formula, system, method, remark, result
monoclinic hafnium oxide, "pair made of a substitutional aluminum impurity at the hafnium site and a vacant oxygen site, charge -1, on the O site with 4 Hf at 2.14 to 2.25 Å, atom: Al with 5 O at 1.85 to 2.05 Å, part of the defect", r2SCAN, the vacancy's electrons may be shared out unevenly, ground-state q_Bader(Al) 2.48 e
gaseous TaF4(OiPr), -, PBE0-D3(BJ), -, "permanent dipole moment 4.93 D; highest occupied molecular orbital eigenvalue, ε_HOMO -9.78 eV; calculated frontier orbital energy gap 8.33 eV; vibrational zero-point energy 281.2 kJ mol⁻¹; S⦵(298 K) 475 J/(mol K); harmonic ν̃ of the most intense IR band 1169 cm-1"
pristine platinum (111) substrate, "C atom (in C8H10O2Ru; bonded to 3 H and C; one of 2 alike) of the adsorbed product of the step Ru(dmbd)(CO)3 → Ru(dmbd)(CO)2* + CO* (dmbd = 2,3-dimethylbutadiene), adsorbed at an areal density of 0.94/nm²", r²SCAN on r²SCAN+rVV10 geometries, the program warned about the relaxation's electronic state; the product may have lower forms, "ground-state partial charge on C from Bader analysis -0.01 e; net Bader charge of the core-ionized carbon atom, core-hole charge included -1.15 e; increase in the adsorbate's Bader electron population with the core hole (an overestimate of the charge transfer) 0.60"
"GaCl3 on Ir(111) precovered with 0.25 ML O in fcc sites, (2×2) cell", "coverage 0.98 per nm², reacted: split into GaCl2 (on Ir) and Cl (on Ir), 1 Ga-Cl bond opened", rev-vdW-DF2, "not checked against measurements; counts from the monomer, though the vapour can be largely dimers; other products may be lower", "ΔE_ads, reactive, from the gas phase (exothermic < 0) -2.08 eV"
formation of Mo(PF3)4* and PF3* from Mo(PF3)5* on (10-11)-oriented hexagonal MoSi2 with a terminating Si layer, -, optB88-vdW//rev-vdW-DF2, the same calculation in rev-vdW-DF2 missed its lab check, transition-state energy relative to the adsorbed reactant 0.74 eV
CH3CH2C* dissociation to CH3CHC* + H* on the Al3Sc(111) surface exposing both Al and Sc, -, harmonic transition-state theory on RPBE//rev-vdW-DF2, -, log10 k_f(200 °C) in s⁻¹ 8.7; log10 k_f(300 °C) in s⁻¹ 9.5; log10 k_f(400 °C) in s⁻¹ 10.1; log10 of the reverse reaction rate per site in s⁻¹ at unit coverages and 300 °C 5.3
"Ge-doped ZnO (P63mc, 2.08% of Zn sites substituted, 8.8×10²⁰ cm⁻³)", "without spin-orbit coupling, periodic arrangement of neutral dopant atoms, undoped bulk r2SCAN cell dimensions", r2SCAN, not checked against measurements, "relative band velocity at E_F (doped/undoped, with the dopant-array band-folding correction) 0.99; spectral weight retained by the unfolded band at E_F 93 %; Ge-derived fraction of the band at the Fermi level E_F 2.6 %; percentage contribution of the replaced atom to the undoped band at the Fermi level 0.9 %"
clean (0001) surface of ruthenium, "reaction [C4H10O3P]H* + Hf(NMe2)4 → [C4H10O3P]Hf(NMe2)3* + HNMe2 (Hf(NMe2)4 = tetrakis(dimethylamido)hafnium) at a full inhibitor layer of butylphosphonic acid (bound by BuPO3H2 → PC4H10O3* + ½ H2; 5.7 per nm²), 1.57 nm² periodic slab model", rev-vdW-DF2//r²SCAN+rVV10, "not checked against measurements; a lower path may exist; from a constrained structure, not a true saddle; the reference layer relaxed to a lower form", "transition-state level, with the zero of energy at the separated reactants 5.43 eV; reaction barrier from the adsorbed state 5.99 eV"
InGaZnO4 in the amorphous phase, "O atom (bonded to 1 In, 1 Ga and 1 Zn; 3.04 Å from the defect) at an O vacancy holding two H (charge 0; as two H on metals; the missing O was bonded to 1 In, 1 Ga and 1 Zn; nearest metals Ga at 1.9 Å, Zn at 2.3 Å, In at 2.5 Å, Ga at 2.8 Å and Ga at 3.1 Å)", HSE06 on r²SCAN geometries, such values missed their lab check; a learned potential made the glass; includes a lasting rearrangement of the glass, nuclear quadrupole coupling constant C_Q of ¹⁷O 5.50 MHz
gaseous RhBr(CO)2, name: bromodicarbonylrhodium, ωB97X-D3(BJ), -, Hirshfeld charge on Rh 0.27 e; Hirshfeld charge on Br -0.29 e; Hirshfeld q_min(CO ligand) -0.01 e; highest sum of the C and O Hirshfeld charges within one carbonyl ligand 0.02 e
isolated neutral Ar–K diatomic system, "lowest electronic state found, relative to the separated-atom limit", scalar-relativistic ωB97M-V, not checked against measurements, interaction energy at a separation of 0.45 Å 1072.9 eV; interaction energy at a separation of 0.5 Å 813.9 eV; interaction energy at a separation of 0.6 Å 502.3 eV; interaction energy at a separation of 0.7 Å 332.3 eV; interaction energy at a separation of 0.8 Å 219.4 eV; interaction energy at a separation of 0.9 Å 143.9 eV
amorphous In-Ga-Zn-O (In:Ga:Zn = 1:3:2), "Ga atom (bonded to 4 O; 2.99 Å from the defect) at interstitial H (charge +1; as a hydroxyl; nearest metals Zn at 2.5 Å, In at 2.7 Å, Zn at 2.8 Å, Ga at 3.0 Å and Zn at 3.0 Å)", LAK on r²SCAN geometries, such values missed their lab check; a learned potential made the glass, nuclear quadrupole coupling constant C_Q of ⁷¹Ga 17.5 MHz